r2SCAN-D4/SMD//B3LYP-D4 gives the breaking of the B–O bond in the [B(OH)F₂-OSiH₃]⁻ cluster model of borosilicate glass by aqueous HF₂⁻ (explicit solvation by 3 extra waters, 1 molar etchant, dissociative channel) (remark: this method missed its lab check; no saddle was found, so a constrained structure stands in for it; continuum solvation is poor at so high a charge) a G(TS2) − ΣG(isolated reactants) for the B–F bond-forming step at 25 °C of 77.6 kJ mol⁻¹.
ωB97M-V/C-PCM//B3LYP-D4 gives the cleavage of the Si-O bond in the hydrogen silsesquioxane model cluster SiH(OH)₂-OSiH₃ by aqueous HF (3 additional explicit water molecules, 1 M etchant, associative mechanism) (remark: this method missed its lab check; in ωB97M-V/SMD it lies below a neighboring minimum, so is no barrier from that side) a Gibbs free energy of the second transition state (H transfer) relative to the separated reactants at 25 °C of 42.6 kJ mol⁻¹ and a Gibbs free energy of TS3 (Si-O bond cleavage) relative to the separated reactants at 25 °C of 32.8 kJ mol⁻¹.
LC-ωPBE-D3(BJ)/SMD//B3LYP-D4 predicts that the aqueous cleavage of the Si-N bond of Si(OH)3-NHSiH3 (a cluster model of silicon nitride) by water (helped by acetic acid) (3 additional explicit water molecules, 1 M etchant, associative mechanism) (remark: this method missed its lab check; in ωB97M-V/SMD it lies below a neighboring minimum, so is no barrier from that side) has a Gibbs free energy of the second transition state (H transfer) relative to the separated reactants at 25 °C of 18.0 kJ mol⁻¹.
r2SCAN-D4/SMD//B3LYP-D4 gives NH₄⁺-assisted Si–O cleavage by aqueous HF₂⁻ in the Si(OSiH₃)(OH)₂-OSiH₃ model of SiO₂ (associative mechanism, 3 additional explicit waters, preformed etchant complex at 1 mol/L) (remark: this method missed its lab check; in ωB97M-V/SMD it lies below a neighboring minimum, so is no barrier from that side) a Gibbs free energy of the second transition state (H transfer) relative to the separated reactants at 25 °C of 31.4 kJ mol⁻¹ and a Gibbs free energy of TS3 (Si-O bond cleavage) relative to the separated reactants at 25 °C of 31.6 kJ mol⁻¹.
r2SCAN-D4/SMD//B3LYP-D4 predicts that the wet-etch step in which F⁻(aq) cleaves the Si-Si bond of SiH(GeH₃)(SiH₃)-SiH₃ (cluster model of SiGe) (3 additional explicit water molecules, 1 M etchant, associative mechanism) (remark: this method missed its lab check; no saddle was found, so a constrained structure stands in for it) has a ΔG(TS2, Si–Si cleavage) vs. separated reactants at 25 °C of 112.2 kJ mol⁻¹.
PBE0-D3(BJ)/SMD//B3LYP-D4 predicts that tin–oxygen bond rupture by the combined action of HF and H₃O⁺ in water for the Sn(OH)₃–OSi(OH)₃ cluster representing tin silicate (extra explicit H2O: 3, etchant: 1 mol/L, preassociated, pathway: metal binds incoming ligand first) (remark: this method missed its lab check; in ωB97M-V/SMD it lies below a neighboring minimum, so is no barrier from that side; includes the metal's uptake of water; the metal may hold too few waters; forms with a further bridge, which can be much lower, were left out) has a Gibbs energy ΔG at 25 °C of transition state 2 (2 hydrogen transfers) referenced to infinitely separated reactants of -55.7 kJ mol⁻¹.
ωB97M-V/SMD//B3LYP-D4 predicts that the aqueous cleavage of the Ge-O bond of GeH3-OH by H2O2 (keeping its O-O bond) (3 additional explicit water molecules, 1 M etchant, associative mechanism) (remark: this method missed its lab check; no saddle was found, so a constrained structure stands in for it) has a relative free energy of TS2 at 25 °C (Ge-O cleavage, separated reactants taken as zero) of 31.8 kJ mol⁻¹.
PBE0-D3(BJ)/SMD//B3LYP-D4 gives the cleavage by aqueous HF of the Hf–N bond in a Hf(OH)₃-NHHf(OH)₃ cluster modeling the oxidized surface of hafnium nitride (microsolvated by 3 extra waters, 1 mol/L etchant, metal binds the entering ligand first) (remark: this method missed its lab check; no saddle was found, so a constrained structure stands in for it; includes the metal's uptake of water; the metal may hold too few waters; forms with a further bridge, which can be much lower, were left out) a relative free energy of TS2 at 25 °C (Hf-N cleavage, separated reactants taken as zero) of -124.2 kJ mol⁻¹.
PBE0-D3(BJ)/SMD//B3LYP-D4 gives hydrolysis of the Si–O bond in the SiO₂ cluster model Si(OSiH₃)F₂-OSiH₃ by H2O in aqueous solution (3 additional explicit water molecules, pure water, associative mechanism) (remark: this method missed its lab check; in ωB97M-V/SMD it lies below a neighboring minimum, so is no barrier from that side) a Gibbs free energy of the second transition state (H transfer) relative to the separated reactants at 25 °C of 29.4 kJ mol⁻¹.
LC-ωPBE-D3(BJ)/SMD//B3LYP-D4 gives the hydrolytic cleavage of the Ge-Ge bond of GeH₂(GeH₃)-GeH₃ in liquid water (cluster model for Ge) (direct reaction in pure water with 3 more waters included explicitly, no intermediate adduct) (remark: this method missed its lab check; in ωB97M-V/SMD it lies below a neighboring minimum, so is no barrier from that side) a Gibbs free energy of the second transition state (H transfer) relative to the separated reactants at 25 °C of 158.7 kJ mol⁻¹.
LC-ωPBE-D3(BJ)/SMD//B3LYP-D4 gives the aqueous cleavage of the Si-N bond of Si(OH)3-NH2 (a cluster model of silicon nitride) by NH2OH (by its O) (3 further explicit waters, etchant at 1 mol/L, associative path) (remark: this method missed its lab check; in ωB97M-V/SMD it lies below a neighboring minimum, so is no barrier from that side) a Gibbs free energy of the second transition state (H transfer) relative to the separated reactants at 25 °C of 14.4 kJ mol⁻¹.
PBE0-D3(BJ)/SMD//B3LYP-D4 gives aqueous-phase hydrolytic Si–Br bond scission facilitated by HF in the Si(SiH₃)₃–Br cluster representing a halogen-etched Si surface (3 additional explicit water molecules, 1 M etchant, associative mechanism) (remark: this method missed its lab check; in ωB97M-V/SMD it lies below a neighboring minimum, so is no barrier from that side) a ΔG‡ of TS2 (Si–Br scission with 2 H transfers, 25 °C) measured from the separated reactants of 26.3 kJ mol⁻¹.
LC-ωPBE-D3(BJ)/SMD//B3LYP-D4 predicts that Si-O bond breaking by OH⁻(aq) in SiO₂ modeled as a Si(OH)₃-OSi(OH)₃ cluster (6 additional explicit water molecules, 1 M etchant, associative mechanism) (remark: this method missed its lab check; in ωB97M-V/SMD it lies below a neighboring minimum, so is no barrier from that side) has a Gibbs energy ΔG at 25 °C of transition state 2 (2 hydrogen transfers) referenced to infinitely separated reactants of 17.1 kJ mol⁻¹.
ωB97M-V/SMD//B3LYP-D4 predicts that the oxidation of the Ge–H bond in the germanium cluster model Ge(GeH₃)F₂-H by HO₂⁻ in water (3 additional explicit water molecules, 1 M etchant, stepwise oxidation) (remark: this method missed its lab check; probably too high, as this functional overestimates saddles with a long O-O bond) has a Gibbs energy at 25 °C of the second activated complex (formation of H–O, scission of Ge–H and O–O, transfer of hydrogen) taking the separated reactants as zero of 85.8 kJ mol⁻¹.
r2SCAN-D4/SMD//B3LYP-D4 gives the aqueous cleavage of the Si-N bond of SiH-NH at a corner of the cage Si4(NH)6, whose other corners bear H (a cluster model of silicon nitride) by water (helped by H3PO4) (3 further explicit waters, etchant at 1 mol/L, associative path) (remark: this method missed its lab check; in ωB97M-V/SMD it lies below a neighboring minimum, so is no barrier from that side) a G(TS2) − G(separated reactants) for Si–N bond breaking with H transfer at 25 °C of -26.3 kJ mol⁻¹.
r2SCAN-D4/SMD//B3LYP-D4 predicts that aqueous-phase rupture of the Nb–N linkage in NbO(OH)₂-NHNbO(OH)₂, a molecular model of surface-oxidised niobium nitride, by H₂O₂ whose O–O bond stays unbroken (microsolvated by 3 extra waters, 1 mol/L etchant, metal binds the entering ligand first) (remark: this method missed its lab check; in ωB97M-V/SMD it lies below a neighboring minimum, so is no barrier from that side; includes the metal's uptake of water; the metal may hold too few waters; forms with a further bridge, which can be much lower, were left out) has a Gibbs free energy of the second transition state (H transfer) relative to the separated reactants at 25 °C of -56.2 kJ mol⁻¹.
r2SCAN-D4/SMD//B3LYP-D4 gives HF attack on an Y(OH)F(H₂O)-OY(OH)₂(H₂O) cluster representing Y₂O₃ with Y–O bond rupture in aqueous medium (microsolvated by 3 extra waters, 1 mol/L etchant, metal binds the entering ligand first) (remark: this method missed its lab check; in ωB97M-V/SMD it lies below a neighboring minimum, so is no barrier from that side; includes the metal's uptake of water; the metal may hold too few waters; forms with a further bridge, which can be much lower, were left out) a Gibbs energy ΔG at 25 °C of transition state 2 (2 hydrogen transfers) referenced to infinitely separated reactants of -94.3 kJ mol⁻¹.